r2SCAN+rVV10 gives Ag3TiTe4 in P-43m, #215 a crystal density of 5.72 g/cc, an energy relative to the most stable decomposition products of 82 meV per atom, a cohesion energy of 3.33 eV per atom and a D(EF) of 1.02 per eV per atom.
r2SCAN+U predicts that Ba3FeSbO7 in Cmcm, #63 has a crystal density of 6.55 g/cc and an energy relative to the most stable decomposition products of -32 meV per atom.
hybrid DFT (HSE06) predicts that Mn3Se2S4 in P3m1, #156 has a crystal density of 3.65 g/cc and an energy relative to the most stable decomposition products of 258 meV per atom.
r2SCAN+U gives TiVO4 in P2/c, #13 a crystal density of 4.49 g/cc.